First-principles data

According to PBEsol, a two-dimensional crystal of GeSb2Te4 (remark: doubtful) has an E_vac − E_VBM of 4.62 eV. According to PBEsol, a two-dimensional crystal of WSeTe (remark: doubtful) has an E_vac − E_VBM of 5.34 eV. According to PBEsol, a two-dimensional crystal of GeNBr has an E_vac − E_VBM of 6.48 eV. According to PBE, a two-dimensional crystal of titanium sulfide TiS2 has an E_vac − E_VBM of 5.78 eV.